Calculated properties

r2SCAN meta-GGA predicts that a Sn–B defect pair (SnGa–BGa) in wurtzite gallium nitride (charge +1, C1 symmetry, local vibrational mode: the 6th highest of 7, in a phonon gap) has a share of the mode's kinetic energy (on the defect's B) of 0.23, a share of the mode's kinetic energy (on an N 1.65 Å from the defect's B) of 0.18, a share of the mode's kinetic energy (on an N 1.70 Å from the defect's B) of 0.17, a share of the mode's kinetic energy (on an N 1.63 Å from the defect's B) of 0.12, a share of the mode's kinetic energy (on an N 1.67 Å from the defect's B) of 0.11 and an angle of the motion from the c axis (for the defect's B) of 62 degrees.

r2SCAN meta-GGA gives a H–Ga defect pair (H_i–Ga_As) in zincblende gallium arsenide (charge -1, Cs symmetry, local vibrational mode: the 2nd highest of 3) (remark: the cell may be too small) a share of the mode's kinetic energy (on the defect's H) of 0.96, a share of the mode's kinetic energy (on a Ga 1.62 Å from the defect's H) of 0.02 and an angle of the motion from a ⟨111⟩ direction (for the defect's H) of 18 degrees.

r2SCAN meta-GGA predicts that Zr on La's site next to interstitial O in hexagonal La2O3 (space group P-3m1) (charge +1, at a 6-fold site of O, C1 symmetry, local vibrational mode: the only one found about its light atoms, mainly a stretch of O-O) has a share of the mode's kinetic energy (on the defect's O) of 0.52, a share of the mode's kinetic energy (on an O 1.46 Å from the defect's O) of 0.48 and an angle of the motion from the c axis (for the defect's O) of 54 degrees.